Computed values

- tetragonal Al₄InAg₃La₂ in P4̄m2, Mg_{Ag} center (5-fold site), 1 of 12 replaced: r2SCAN unit cell dimension a 4.464 Å, lattice parameter c 11.06 Å, mean distance between the dopant and its 5 nearest neighbours 2.743 Å, relative change in volume per atom 0.885 %
- tetragonal Al₃CuAs₂Se₂ in P4̄m2, P_{As} center, 1 of 8 replaced: r2SCAN unit cell dimension a 3.963 Å, lattice parameter c 11.24 Å, mean distance between the dopant and its 4 nearest neighbours 2.382 Å, relative change in volume per atom -0.699 %
- trigonal Al₃Cu₂ in P3̄m1, Zn_{Cu} center, 1 of 12 replaced: r2SCAN unit cell dimension a 4.113 Å, lattice parameter c 5.012 Å, mean distance between the dopant and its 11 nearest neighbours 2.660 Å, relative change in volume per atom 1.041 %
- LiBaOH in P4/nmm, Zn substituting for Li, 1 in 8: r2SCAN unit cell dimension a 3.918 Å, lattice parameter c 7.713 Å, mean distance between the dopant and its 5 nearest neighbours 2.020 Å, relative change in volume per atom 1.369 %
- ferroelectric LiTaO3 in R3c, Zn substituting for Ta, 1 in 8: r2SCAN unit cell dimension a 5.135 Å, mean distance between the dopant and its 6 nearest neighbours 2.062 Å, relative change in volume per atom 0.604 %
- monoclinic ordered Mg₀.₂₅Cd₀.₃₇₅Zn₀.₃₇₅S in Pm: r2SCAN unit cell dimension a 6.483 Å, b-axis length 3.973 Å, lattice parameter c 13.94 Å
- ScRh6Ga5 in C2/m: r2SCAN unit cell dimension a 4.284 Å, b-axis length 12.83 Å, lattice parameter c 6.080 Å
- chalcopyrite CdGeAs2 in I-42d, Au substituting for Ge, 1 in 8: r2SCAN unit cell dimension a 5.970 Å, lattice parameter c 11.39 Å, mean distance between the dopant and its 4 nearest neighbours 2.494 Å, relative change in volume per atom 0.440 %
- tetragonal BeCN₂ in I4̄2d, Zn_{Be} center, 1 of 12 replaced: r2SCAN unit cell dimension a 7.818 Å, lattice parameter c 5.073 Å, mean distance between the dopant and its 4 nearest neighbours 1.999 Å, relative change in volume per atom 2.904 %
- cubic ZnCoZrSc in F4̄3m, Hf_{Zr} center, doped with 25% hafnium: r2SCAN unit cell dimension a 6.448 Å, mean distance between the dopant and its 8 nearest neighbours 2.769 Å, relative change in volume per atom -0.489 %
- AlZr₃C₂ MAX phase, O_{C} center, 1 of 12 replaced: r2SCAN unit cell dimension a 3.331 Å, lattice parameter c 19.82 Å, mean distance between the dopant and its 6 nearest neighbours 2.346 Å, relative change in volume per atom -0.837 %
- monoclinic Sc₂Se₃ in C2/c: r2SCAN unit cell dimension a 6.745 Å, b-axis length 11.49 Å, lattice parameter c 6.635 Å
- Nb4O5 in P42/nmc, W substituting for Nb, 1 in 16: r2SCAN unit cell dimension a 6.645 Å, lattice parameter c 4.810 Å, mean distance between the dopant and its 5 nearest neighbours 2.115 Å, relative change in volume per atom -0.491 %
- hexagonal AuRbTe in P6₃/mmc, Ba_{Rb} center, 1 of 8 replaced: r2SCAN unit cell dimension a 4.785 Å, lattice parameter c 10.12 Å, mean distance between the dopant and its 12 nearest neighbours 3.690 Å, relative change in volume per atom -1.277 %
- wolframite-type MoNiO₄, Nb_{Ni} center, 1 of 4 replaced: r2SCAN (remark: not the ground state; doubtful) unit cell dimension a 4.633 Å, b-axis length 5.659 Å, lattice parameter c 4.935 Å, mean distance between the dopant and its 6 nearest neighbours 1.998 Å, relative change in volume per atom 2.821 %
- monoclinic Hg₂K₂SO₃Cl₄ in P2₁/m, In_{Hg} center (next to 2 Cl), 1 of 4 replaced: r2SCAN unit cell dimension a 9.623 Å, b-axis length 5.927 Å, lattice parameter c 10.41 Å, mean distance between the dopant and its 2 nearest neighbours 2.609 Å, relative change in volume per atom 1.355 %